Calculated properties

Crystal  Space group  Method  Result
PtPd3Sb2  Cmc21, orthorhombic  r2SCAN meta-GGA  unscreened plasma energy of free electrons 3.14 eV; least unscreened plasma energy over polarisations 2.92 eV; lowest plasmon 14.88 eV; plasmonic quality −ε1/ε2 at 633 nm 0.21; sunlight absorbed by an opaque piece 40 %; daylight through a 10 nm film 24 %
La2Pd2Sn  Immm  r2SCAN meta-GGA  unscreened plasma energy of free electrons 2.48 eV; least unscreened plasma energy over polarisations 2.18 eV; lowest plasmon 11.64 eV; sunlight absorbed by an opaque piece 48 %; daylight through a 10 nm film 28 %; width of hyperbolic range 0.00 eV
CuYBN  P4/nmm, tetragonal  r2SCAN meta-GGA  unscreened plasma energy of free electrons 5.17 eV; least unscreened plasma energy over polarisations 3.79 eV; lowest plasmon 15.60 eV; plasmonic quality −ε1/ε2 at 633 nm 0.75; sunlight absorbed by an opaque piece 42 %; daylight through a 10 nm film 62 %
AuFeLa2C  P4/mmm, tetragonal  r2SCAN meta-GGA  unscreened plasma energy of free electrons 2.62 eV; least unscreened plasma energy over polarisations 2.54 eV; lowest plasmon 12.10 eV; plasmonic quality −ε1/ε2 at 633 nm 0.06; sunlight absorbed by an opaque piece 47 %; daylight through a 10 nm film 31 %
Bi4CuRh3Sr2  P-4m2, tetragonal  r²SCAN+rVV10  unscreened plasma energy of free electrons 4.05 eV; least unscreened plasma energy over polarisations 2.95 eV; lowest plasmon 13.66 eV; plasmonic quality −ε1/ε2 at 633 nm 0.38; sunlight absorbed by an opaque piece 43 %; daylight through a 10 nm film 45 %
IrWTa14  Cmmm, orthorhombic  r2SCAN meta-GGA  unscreened plasma energy of free electrons 5.62 eV; least unscreened plasma energy over polarisations 4.39 eV; lowest plasmon 22.62 eV; plasmonic quality −ε1/ε2 at 633 nm 0.16; sunlight absorbed by an opaque piece 35 %; daylight through a 10 nm film 24 %
Ga8Zn2Au  C2/m, monoclinic  r2SCAN meta-GGA  unscreened plasma energy of free electrons 5.70 eV; least unscreened plasma energy over polarisations 4.82 eV; lowest plasmon 13.41 eV; plasmonic quality −ε1/ε2 at 633 nm 0.71; sunlight absorbed by an opaque piece 24 %; daylight through a 10 nm film 12 %
La2Mg4IrCu  Amm2  r2SCAN meta-GGA  unscreened plasma energy of free electrons 2.94 eV; least unscreened plasma energy over polarisations 1.92 eV; lowest plasmon 11.72 eV; plasmonic quality −ε1/ε2 at 633 nm 0.21; sunlight absorbed by an opaque piece 40 %; daylight through a 10 nm film 25 %
CuNi3La2As4  P-4m2, tetragonal  r2SCAN meta-GGA  unscreened plasma energy of free electrons 3.34 eV; least unscreened plasma energy over polarisations 2.64 eV; lowest plasmon 16.01 eV; sunlight absorbed by an opaque piece 49 %; daylight through a 10 nm film 28 %; width of hyperbolic range 0.00 eV
Pd3Hf  Pm-3m, cubic  r2SCAN meta-GGA  unscreened plasma energy of free electrons 2.59 eV; lowest plasmon 9.85 eV; interband onset 0.80 eV; sunlight absorbed by an opaque piece 46 %; daylight through a 10 nm film 9 %; mean interband ε2 from 800 to 2500 nm 6.6
Sc3SiN  P4/mbm  r2SCAN meta-GGA  unscreened plasma energy of free electrons 3.07 eV; lowest plasmon 15.06 eV; sunlight absorbed by an opaque piece 56 %; daylight through a 10 nm film 38 %; width of hyperbolic range 0.00 eV; mean interband ε2 from 800 to 2500 nm 17
ScGa4  Imma  r2SCAN meta-GGA  unscreened plasma energy of free electrons 4.76 eV; least unscreened plasma energy over polarisations 4.15 eV; lowest plasmon 14.41 eV; plasmonic quality −ε1/ε2 at 633 nm 0.48; sunlight absorbed by an opaque piece 28 %; daylight through a 10 nm film 11 %
Rh3BaSi2  Imma, orthorhombic  r2SCAN meta-GGA  unscreened plasma energy of free electrons 3.87 eV; least unscreened plasma energy over polarisations 2.44 eV; lowest plasmon 12.68 eV; sunlight absorbed by an opaque piece 48 %; daylight through a 10 nm film 27 %; width of hyperbolic range 0.00 eV
AuRhLaGe2  P4/nmm, tetragonal  r2SCAN meta-GGA  unscreened plasma energy of free electrons 4.75 eV; least unscreened plasma energy over polarisations 3.77 eV; lowest plasmon 13.03 eV; plasmonic quality −ε1/ε2 at 633 nm 0.17; sunlight absorbed by an opaque piece 43 %; daylight through a 10 nm film 36 %
Sr2Ca3Mg  Cmmm  r2SCAN meta-GGA  unscreened plasma energy of free electrons 2.69 eV; lowest plasmon 8.46 eV; plasmonic quality −ε1/ε2 at 633 nm 1.9; sunlight absorbed by an opaque piece 27 %; daylight through a 10 nm film 63 %; width of hyperbolic range 0.00 eV
Al4CoCa2Ge2  I4/mmm, tetragonal  r2SCAN meta-GGA  unscreened plasma energy of free electrons 2.96 eV; least unscreened plasma energy over polarisations 1.65 eV; lowest plasmon 15.05 eV; sunlight absorbed by an opaque piece 53 %; daylight through a 10 nm film 24 %; width of hyperbolic range 0.00 eV